Calculated properties

HSE06 at r2SCAN's lattice gives a vacant oxygen site complexed with the hydrogen interstitial in O4SiZr in I41/amd (C1 geometry, q = -1) a length of the shortest H–Zr bond at the defect center of 1.917 angstrom. r2SCAN gives zirconium incorporated on the aluminum sublattice complexed with the hydrogen interstitial in alpha-Al2O3 in R-3c (C3 geometry, q = 0) a H–Zr bond length at the defect of 1.727 angstrom and a total spin moment m_spin of 0 μ_B.